RuPd (space group P4/mmm); DFT-PBEsol; direction-averaged ρλ: 3.961 10⁻¹⁶ Ω m²; product of resistivity and electron mean free path in the ab plane: 4.533 10⁻¹⁶ Ω m²; ρλ product along [001]: 3.162 10⁻¹⁶ Ω m²; ΔH_mix from the Fm-3m end members Pd and Ru: 215.4 meV per atom; Poisson's ratio νH in the Hill approximation: 0.295; polycrystalline longitudinal sound velocity: 6.001 km s⁻¹
L10 CoPd; DFT (LDA); direction-averaged ρλ: 5.699 10⁻¹⁶ Ω m²; product of resistivity and electron mean free path in the ab plane: 5.570 10⁻¹⁶ Ω m²; ρλ product along [001]: 5.976 10⁻¹⁶ Ω m²; ΔH_mix from the Fm-3m end members Pd and Co: 96.16 meV per atom
CoAu (space group P4/mmm); DFT-PBEsol; direction-averaged ρλ: 6.797 10⁻¹⁶ Ω m²; product of resistivity and electron mean free path in the ab plane: 6.962 10⁻¹⁶ Ω m²; ρλ product along [001]: 6.489 10⁻¹⁶ Ω m²
AlFe (space group R-3m); DFT-PBEsol; direction-averaged ρλ: 5.938 10⁻¹⁶ Ω m²; product of resistivity and electron mean free path in the ab plane: 5.925 10⁻¹⁶ Ω m²; ρλ product along [001]: 5.964 10⁻¹⁶ Ω m²